When Ag1 Li1 O4 Sr2 (space group P4/mmm, No. 123) is calculated with r2SCAN, the magnetic moment is 0.00 μ_B/atom. When Ag2 Hg1 I2 S1 (space group Cmc2_1, No. 36) is calculated with r2SCAN+D4, the magnetic moment is 0.00 μ_B/atom.